First-principles data

According to PET-OMat-S (machine-learned potential), β-germanium(IV) nitride(0001) [P6_3/m] (6.2 Å thick) has a surface energy of 1.88 J/m2.
According to DFT (LDA), β-AlGaO3(100) (17.7 Å thick) (remark: doubtful: it includes the strain energy of another functional's geometry) has a surface energy of 1.15 J/m2.
According to DFT-r2SCAN, LiMg2Pt(110) [Fm-3m] (4.5 Å thick) (remark: doubtful: it includes the strain energy of another functional's geometry) has a surface energy of 1.01 J/m2.
At the MEAM (force field) level, L11 NiCu(10-10) (6.4 Å thick) shows a surface energy of 1.58 J/m2.
According to DFT-PBE, the (11-20) surface of SnC [P3m1] (7.2 Å film) has a surface energy of 0.71 J/m2.
At the DFT-r2SCAN level, TiGe(0001) [P6_3/mmc] (12.7 Å thick) (remark: doubtful: it includes the strain energy of another functional's geometry) shows a surface energy of 1.31 J/m2.
At the revPBE level, Sr2LaTaAs4(100) [C2/m] (21.4 Å thick) (remark: doubtful: it includes the strain energy of another functional's geometry) shows a surface energy of 0.99 J/m2.
According to PET-OMAD-S (machine-learned potential), ZrSi2-type hafnium digermanide(001) (7.5 Å thick) has a surface energy of 1.35 J/m2.
According to PET-OMat-S (machine-learned potential), chromium(III) tantalate(100) [Cmmm] (6.5 Å thick) has a surface energy of 1.58 J/m2.
At the WC level, the (111) surface of cubic SrF2 [Fm-3m] (16.6 Å film) (remark: doubtful: it includes the strain energy of another functional's geometry) shows a surface energy of 0.36 J/m2. In experiments on it, the surface energy is 0.43 J/m² (single crystal, (111) face, cleavage).
At the DFT-PBEsol level, W2MoSi6(001) [C222] (19.8 Å thick) shows a surface energy of 2.26 J/m2.
According to DFT (LDA), the (110) surface of Si3C [Imm2] (12.9 Å film) (remark: doubtful: it includes the strain energy of another functional's geometry) has a surface energy of 1.70 J/m2.
According to DFT-r2SCAN, TiMoN(11-20) [P3m1] (7.5 Å thick) (remark: doubtful: it includes the strain energy of another functional's geometry) has a surface energy of 2.77 J/m2.
At the LAK level, the (110) surface of zinc-blende GaN [F-43m] (9.7 Å film) (remark: doubtful: it includes the strain energy of another functional's geometry) shows a surface energy of 1.93 J/m2.
According to optB86b-vdW, titanium(II) selenide(001) [Pnma] (12.5 Å thick) (remark: doubtful: it includes the strain energy of another functional's geometry) has a surface energy of 1.40 J/m2.
According to DFT-PBEsol, HfOTe(11-20) [P3m1] (5.3 Å thick) has a surface energy of 0.68 J/m2.